the reaction CH2C(O)CC(C)O* + O* → CHC(O)CC(C)O* + OH* on Mo(321) by optB88-vdW//rev-vdW-DF2 (remark: not checked against measurements) -> ΔEr (each adsorbed species calculated separately) 0.18 eV
low-density a-InGaZnO₄ model with ρ = 4.75 g·cm⁻³, O atom (bonded to 2 Ga and 1 Zn; 3.93 Å from the defect) at an O vacancy holding one H (charge -1; as H on metal; the missing O was bonded to 3 In; nearest metals In at 1.6 Å, In at 1.9 Å, In at 2.1 Å, Zn at 3.0 Å and Zn at 3.3 Å) by LAK on r2SCAN geometries (remark: such values missed their lab check; a learned potential made the glass; it may ionize in a larger cell; metals trap two of the electrons, and in HSE06 such forms are almost never as stable as charge +1) -> nuclear quadrupole coupling constant C_Q of ¹⁷O 4.99 MHz
reaction Ru(acac)3* → Ru(CH3C(O)CC(CH3)O)(acac)2* + H* on Al-terminated RuAl(100) precovered with 1.2 acac per nm², 1.61 nm² cell, acac: acetylacetonate by harmonic transition-state theory on optB88-vdW//rev-vdW-DF2 (remark: the same calculation in rev-vdW-DF2 missed its lab check on clean surfaces' barriers; the barrier may be too high, as the path starts above the reactants' lowest state; any barrier to entering the layer is left out; may be too fast, as any rise to the separated fragments isn't counted) -> common logarithm of the reaction probability per surface collision from the gas phase at 300 °C, layer blocking not included 0.0
gaseous WO by PBE0-D3(BJ) (remark: spin-orbit coupling is treated only roughly; a ground state's spin is unsure) -> interatomic distance between the central tungsten atom and the oxygen atom of the ligand 1.643 Å, central W atomic charge from intrinsic atomic orbitals 0.40 e, atoms-in-molecules (AIM) charge of the central W atom 0.81 e